| Formula | Space group | System | Functional | Remark | net magnetic moment μ [μB per atom] | experiment |
|---|---|---|---|---|---|---|
| FeB (iron monoboride) | I41/amd, No. 141 | - | OFR2 | - | 0.79 | FeB (Pnma): saturation moment per atom = 0.56 μB (extrapolated to 0 K) |
| (110)-oriented CoIrTiSi surface | F-43m, No. 216 | slab thickness = 4.2 Å | GGA-PBEsol | not the ground state | 0.00 | - |
| (100)-oriented PdV4 surface | Fmmm, No. 69 | slab thickness = 6.1 Å | WC | - | 0.35 | - |
| NpOSe | P4/nmm | - | HSE | - | 1.00 | - |
| (10-11)-oriented Sn6Co6Ti surface | P6/mmm, No. 191 | slab thickness = 4.0 Å | GGA-PBEsol | - | 0.65 | - |
| CoMn2O6 | P-31m, No. 162 | - | HSE03 | doubtful | 0.56 | - |
| V2SnPtSe8 | C2/m, No. 12 | two-dimensional (2D) nanosheet, 1L | HSE06+D3(BJ) | - | 0.17 | - |
| MoNaF6 | Fm-3m, No. 225 | - | SOGGA | - | 0.12 | - |
| (100)-oriented Rh2HoB2C surface | I4/mmm, No. 139 | slab thickness = 3.7 Å | r²SCAN | not the ground state | 0.64 | - |
| CoFe3Ta2 | - | (10-10) thin film, thickness t ≈ 12 Å (ordered-cell indices) | r²SCAN | - | 1.37 | - |
| Co3RbO6 | - | (010) thin film, about 13 Å thick, orientation given in the ordered crystal's axes, with iridium in place of the outermost cobalt | r²SCAN | - | 0.20 | - |
| Pt3RhIr3Fe2 | Cm, No. 8 | - | r²SCAN | not the ground state | 0.91 | - |
| (100)-oriented CuPd2Fe surface | I4/mmm, No. 139 | slab thickness = 9.7 Å | LDA (VWN) | - | 0.96 | - |
| Pd12Fe2ZnMg | I4/mmm, No. 139 | - | r²SCAN | - | 0.60 | - |
| Fe5Co4Ge | C2/m | - | r²SCAN | - | 2.07 | - |
| Cu3NiCo2 | P3m1, No. 156 | - | r²SCAN | - | 0.73 | - |
| (11-20)-oriented Pt2CoO6 surface | P-31m, No. 162 | slab thickness = 10.2 Å | GGA-PBEsol | - | 0.41 | - |
| ZnMnSc6N2 | R32, No. 155 | - | MVS | - | 0.46 | - |
| CoIr3 | I4/mmm, No. 139 | - | LDA | - | 0.27 | - |
| Fe3Al (triiron aluminide) | Immm, No. 71 | - | HSE | doubtful: it relaxed to a cell whose proportions differ from the given one's by over 8% | 2.02 | Fe3Al (Fm-3m): saturation moment per atom = 1.3 μB |
| (100)-oriented Cr2GdSi2 surface | I4/mmm, No. 139 | slab thickness = 7.6 Å | r²SCAN | - | 2.91 | - |
| Y2FeCo3 | P63/mmc | - | HISS | - | 0.94 | - |
| Rh2CoSb | I4/mmm | (100) surface, 5.9 Å film | LDA | - | 0.50 | - |
| NiCoZn2Mg4F16 | P-1, No. 2 | - | HSE | - | 0.21 | - |
| Ru3Sr2O8 | C2/m, No. 12 | - | PBEsol+SOC | - | 0.09 | - |
| TaMnPt2 | I4/mmm | (100) surface, 7.7 Å film | GGA-PBEsol | - | 0.77 | - |
| (110)-oriented MnRbFrF6 surface | F-43m, No. 216 | slab thickness = 6.3 Å | r²SCAN+rVV10 | - | 0.33 | - |
| ScNi5 | P6/mmm | - | SCAN | - | 0.32 | - |
| TlIr2U2 | P4/mbm, No. 127 | - | HISS | - | 0.82 | - |
| Ag2TbSi2 | I4/mmm, No. 139 | - | mBEEF | - | 1.18 | - |
| (001)-oriented RhCa2F8 surface | C2/m, No. 12 | slab thickness = 4.2 Å | HSE | - | 0.09 | - |
| (10-10)-oriented PdCo5 surface | P-3m1, No. 164 | slab thickness = 4.4 Å | HISS | doubtful: the cells may be in different spin or electronic states, so their differences needn't come from the stated change | 1.76 | - |